{"formula": "SrRhZnAl2", "sg": "I4mm", "xc": "PBEsol+DMFT", "largest long-lived d-shell local moment in the paramagnetic state [Bohr magnetons]": 0.000, "largest equal-time local magnetic moment of any d shell [Bohr magnetons]": 1.044, "m*/m_band": 1.024}
{"formula": "rhombohedral CdS", "sg": "R3m", "case": "(0001) plane strained biaxially by +1.5%", "xc": "MACE-MPA-0 (machine-learned potential)", "strain-induced change in total energy [meV/atom]": 3.156, "mean in-plane stress σ∥ (positive = tensile) [GPa]": 1.267}
{"formula": "Y3BiO2S4", "sg": "Cm", "xc": "r2SCAN+D3(BJ)", "average electron effective mass [m_e]": 0.52}
{"formula": "MoWO6", "sg": "P4/n", "xc": "r2SCAN+rVV10", "remark": "doubtful", "hole effective mass (harmonic mean over directions) [m_e]": 1.318}
{"formula": "In3Al2P2As3", "sg": "R3m", "case": "-1% biaxial strain in the (0001) plane", "xc": "B3LYP", "theoretical band gap [eV]": 1.24}
{"formula": "orthorhombic VWCN", "sg": "Pmn2₁", "xc": "DFT-PBEsol", "mean atomic volume [Å³/atom]": 9.4}
{"formula": "tetragonal Ti₂Pt", "sg": "I4/mmm", "xc": "DFT (r2SCAN)", "remark": "without LO-TO splitting", "highest Γ-point phonon frequency [cm^-1]": 328}
{"formula": "orthorhombic CaMgH₂N₂", "sg": "Pnnm", "xc": "hybrid DFT (HSE06)", "theoretical density [g/cm3]": 2.776, "average nearest-neighbor distance [Å]": 1.457, "cell parameter a [Å]": 5.387, "b-axis length [Å]": 6.021, "cell parameter along the c axis [Å]": 3.483, "average bond length from Mg to its 4 closest atoms [Å]": 2.300}
{"formula": "TiMoRuPt", "sg": "Ama2", "xc": "DFT (r2SCAN)", "heat of formation [eV atom⁻¹]": -0.36}
{"formula": "ZrTiPt2Si2", "sg": "P-4m2", "case": "-2.4% biaxial strain in the (100) plane, other dimensions held", "xc": "DFT-PBEsol", "remark": "doubtful", "average high-frequency dielectric constant": 16.95, "directionally averaged long-wavelength refractive index": 4.117}
{"formula": "tetragonal PbSe₂", "sg": "I4/mcm", "xc": "DFT-PBEsol", "remark": "without LO-TO splitting", "highest Γ-point phonon frequency [cm^-1]": 259}
{"formula": "cubic K₂LiSb", "sg": "F4̄3m", "xc": "optB88-vdW", "average electron effective mass [m_e]": 0.14}
{"formula": "Hf₂InC MAX phase", "case": "at 4 GPa", "xc": "DFT (r2SCAN)", "mean atomic volume [Å³/atom]": 17.1}
{"formula": "tetragonal CsRbCd₂P₂", "sg": "P4mm", "case": "(001) plane strained biaxially by -1.6%", "xc": "hybrid DFT (HSE06)", "mean atomic volume [Å³/atom]": 28.9}
{"formula": "orthorhombic CdZnSeTe", "sg": "Pmm2", "xc": "hybrid DFT (HSE06)", "theoretical band gap [eV]": 1.45}
{"formula": "tetragonal Cd₅STe₄", "sg": "I4̄", "xc": "SG4", "remark": "doubtful", "static εr": 11.8}
{"formula": "rhombohedral NaAg₂YCl₆", "sg": "R3̄", "xc": "r2SCANh+SOC", "theoretical smallest valence-to-conduction band gap at the same k-point [eV]": 4.582}
{"formula": "rhombohedral Sc₂AsSe", "sg": "R3̄m", "xc": "DFT-PBEsol", "ΘD (elastic) [K]": 407.2}
{"formula": "V6Mo", "sg": "R-3", "case": "-3% biaxial strain in the (0001) plane", "xc": "DFT (r2SCAN)", "remark": "without LO-TO splitting", "highest Γ-point phonon frequency [cm^-1]": 274}
{"formula": "orthorhombic BaCu₄As₂", "sg": "Cmmm", "xc": "DFT-PBEsol", "heat of formation [eV atom⁻¹]": -0.37}
{"formula": "tetragonal LaPdZnGe₂", "sg": "I4̄m2", "xc": "BEEF-vdW", "mean atomic volume [Å³/atom]": 20.0}
{"formula": "tetragonal V₇Cr", "sg": "I4/mmm", "case": "(001) plane strained biaxially by -1.5%", "xc": "DFT-PBEsol", "remark": "without LO-TO splitting", "highest Γ-point phonon frequency [cm^-1]": 296}
{"formula": "hexagonal Sc₂AsS", "sg": "P6₃/mmc", "xc": "PET-OMat-S (machine-learned potential)", "heat of formation [eV atom⁻¹]": -1.61}
{"formula": "A-type Y₂O₃", "case": "uniaxial [11̄00] strain of +0.75%", "xc": "BEEF-vdW", "strain-induced change in total energy [meV/atom]": 0.136, "axial stress under uniaxial loading (tensile positive) [GPa]": 0.415}